{"compound": "Sc3MgPt2", "space_group": "Pmc21", "method": "r2SCAN", "formation energy per atom [eV/atom]": -1.0}
{"compound": "Fe₈Si", "space_group": "I4/mmm", "method": "r2SCAN", "formation energy per atom [eV/atom]": 0.0}